* Y6NiBr10 (P-1): r²SCAN+rVV10 field gradient Vzz (Ni) -1.17 ×10²¹ V/m², field gradient's asymmetry (Ni) 0.60, quadrupole coupling size (Ni) 4.57 MHz, highest NQR line (Ni) 2.41 MHz
* Sc4Pt3Zn (R-3m): r2SCAN (remark: metallic, and in good metals electrons carry most of the heat) bulk over shear modulus 4.08, longitudinal sound speed 4.23 km/s, transverse sound speed 1.82 km/s, mean sound speed 2.05 km/s, Debye temperature 234 K, minimum lattice thermal conductivity 0.64 W/(m K)
* C13H13BrF3NO5 (P-1): r²SCAN+rVV10 electron density of states mass 7.8 m_e, effective density of conduction states at 300 K 5.4e+20 per cm³, distance to the next conduction band 0.01 eV, hole mass 21 m_e, hole density of states mass 10 m_e, effective density of valence states at 300 K 8.5e+20 per cm³
* Bi2NiO6Pt (R3, no. 146): HSE06 computed band gap 2.51 eV
* AuCu3Y2 (Fmmm, no. 69): r2SCAN electrons per atom (filled shells, Y 4d) 2.2, band centre from the Fermi level (filled shells, Y 4d) -2.48 eV, electrons per atom (filled shells, Cu 3d) 9.7, band centre from the Fermi level (filled shells, Cu 3d) -3.08 eV, electrons per atom (filled shells, Au 5d) 9.6, band centre from the Fermi level (filled shells, Au 5d) -5.36 eV
* BMg2Rh4Zn2 (I4/mmm, no. 139): r2SCAN field gradient Vzz (Mg) -1.01 ×10²¹ V/m², field gradient's asymmetry (Mg) 0.00, quadrupole coupling size (Mg) 4.88 MHz, highest NQR line (Mg) 1.46 MHz, field gradient Vzz (Rh) 7.20 ×10²¹ V/m², field gradient's asymmetry (Rh) 0.56
* BaPd4Si12 (Im-3, no. 204): r2SCAN plasma frequency 3.88 eV, rms Fermi velocity 4.49 ×10⁵ m/s, resistivity times mean free path 15.7 ×10⁻¹⁶ Ω m²
* Ag2Mo2O7 (P-1, no. 2): r²SCAN shifted to the HSE06 gap onset of direct absorption at 1 per μm 3.19 eV, computed onset above band gap 0.10 eV, onset of direct absorption at 10 per μm 3.43 eV, direct absorption at 589 nm 0.00 per μm, efficiency of an ideal solar cell 0.5 μm thick by direct absorption 2.8 %
* Cr2FeZnN (P4/mmm): r2SCAN unscreened plasma energy of free electrons 2.64 eV, least unscreened plasma energy over polarisations 0.66 eV, lowest plasmon 14.17 eV, sunlight absorbed by an opaque piece 49 %, daylight through a 10 nm film 29 %, width of hyperbolic range 0.09 eV
* TaTi5 (P-62m, no. 189): r2SCAN states at Fermi level with spin-orbit coupling 1.34 per eV per atom, cohesive energy with spin-orbit coupling 5.06 eV/atom
* La2Pd4PtSn3 (P-4m2, no. 115): r2SCAN permittivity at 633 nm (ε1) -3.2, permittivity at 633 nm (ε2) 13
* Cu6La2P3 (P-62m, no. 189): r2SCAN wavelength (dip in reflectance) 720 nm, reflectance (dip in reflectance) 41 %